DFT results

Formula & Space group & Case & Functional & Remark & Result \\
\hline
tetragonal YSi3 & I4/mmm & substitutional As impurity at the Si site (AsSi) (site 2 of 2), sublattice concentration 1/24 & GGA-PBEsol & - & substitutional energy 0.07 eV \\
ZnSnSiO5 & C2/c & - & r²SCAN & - & volume 12.4 Å^3/atom \\
MgCd2S3 & - & (10-10) film, about 10 Å thick ({211} on the underlying cubic axes), with Zn for the outermost Cd & HSE & - & ionization energy 6.26 eV \\
K2HgTe2 & Ibam & - & HSE & - & calculated largest gap near E_F 1.922 eV; calculated E_gap (HOMO-LUMO) 1.922 eV \\
trigonal CsNa2Bi & P-3m1 & (10-11) face, 8.9 Å thick layer & TASK & - & ionization energy 2.28 eV \\
tetragonal ordered Cu7In0.5Ga0.5 & P4/mmm & neutral In-on-Cu antisite (InCu) (site 1 of 5), simulation box of 32 atoms & r²SCAN & - & mean radial displacement of the defect's first coordination shell (positive outward) 0.084 angstrom; largest displacement of a host atom 0.097 angstrom \\
monoclinic Sn2Si2Ge3 & Cm & substitutional Sb impurity at the Si site (SbSi) (site 2 of 4), sublattice concentration 1/12 & PET-OMAD-S (machine-learned potential) & - & substitutional energy 0.33 eV \\
orthorhombic In3Te & Pnma & (001) face, 6.5 Å thick layer & LDA & doubtful: it includes the strain energy of another functional's geometry & surface formation energy 0.35 J m⁻² \\
monoclinic Hg6SSe5 & C2 & substitutional Sb impurity at the Se site (SbSe) (site 2 of 3), sublattice concentration 1/15 & r2SCAN+D3(BJ) & - & substitutional energy 1.33 eV \\
trirutile nickel tantalate & - & substitutional Mo impurity at the Ni site (MoNi), sublattice concentration 1/4 & PBEsol+SOC & - & net spin magnetization integrated over the cell 7.989 μB; maximum site-projected spin moment 2.223 μB; max. abs. orbital moment on a single atom 0.135 μB \\
monoclinic Na6CdGe2 & C2/m & - & PET-OMat-S (machine-learned potential) & - & formation energy per atom -0.11 eV per atom \\
trigonal Co7Ag5Cu2 & P3m1 & substitutional Cd impurity at the Cu site (CdCu) (site 2 of 2), 25% Cd-doped & r²SCAN & - & electronic DOS in a window of about ±0.4 eV centered on the Fermi energy 0.625 states/eV per atom; spin polarisation near the Fermi level -57.19 %; net spin magnetization integrated over the cell 26.58 μB; maximum site-projected spin moment 2.057 μB \\
hexagonal Nb3Co3GeSi2 & P-6 & substitutional Ga impurity at the Si site (GaSi) (next to 3 Co and 6 Nb), 16.7% Ga-doped & WC & doubtful: the average over energy may be far from the value at the Fermi level itself, and can even change the other way & electronic DOS in a window of about ±0.4 eV centered on the Fermi energy 0.833 states/eV per atom; spin polarisation near the Fermi level -3.48 % \\
monoclinic Sc2NO & C2/c & (001) face, 4.4 Å thick layer & r2SCAN+D3(BJ) & - & surface formation energy 1.69 J m⁻² \\
rhombohedral Sc4PtNi2Au & R-3m & (10-10) face, 5.3 Å thick layer & HSE03 & - & electronic DOS in a window of about ±0.2 eV centered on the Fermi energy 0.644 states/eV per atom \\
tetragonal Cs2NiPdC4N4Br2 & I4/mmm & - & SevenNet-0 (machine-learned potential) & - & frequency of the highest optical mode at Γ in the computed cell 2244 1/cm; ΔH_mix relative to CsNiC2N2Br (I4/mmm) and CsPdC2N2Br (I4/mmm) -29.90 meV per atom \\